Computed values

monoclinic Ti₃GeO₈ [Cm, #8], (100) in-plane biaxial strain of +1.5% | PET-OMat-S+D3(BJ) (machine-learned potential) | volume: 11.5 Å³/atom
WMoO6 [Cmm2] | r2SCAN | volume: 14.1 Å³/atom
monoclinic CuZr [Cm, #8], uniaxial strain ε = +0.8% along [100] | MACE-MPA-0 (machine-learned potential) | volume: 17.8 Å³/atom
trigonal In₂Ga₃AlP₆ [P3m1, #156] | GFN1-xTB (tight binding) | volume: 23.2 Å³/atom